Calculated properties

At the r2SCAN level, HfGe3O8 (P2/c) shows a binding energy of a hydrogen-like donor of 28.1 meV, an orbital radius of a hydrogen-like donor of 15.8 Å and a static permittivity that screens a point charge of 16.0.

According to r2SCAN, Tl3InSn3O12 (P-1) has a binding energy of a hydrogen-like donor of 6.8 meV, an orbital radius of a hydrogen-like donor of 56.7 Å and a static permittivity that screens a point charge of 18.7.

At the r2SCAN level, Ho3Sc2Ga3O12 garnet shows a binding energy of a hydrogen-like donor of 33.95 meV, an orbital radius of a hydrogen-like donor of 14.0 Å and a static permittivity that screens a point charge of 15.1.

According to r2SCAN, SrSiN2 (C2/c) has a binding energy of a hydrogen-like donor of 64.45 meV, an orbital radius of a hydrogen-like donor of 8.6 Å and a static permittivity that screens a point charge of 13.1.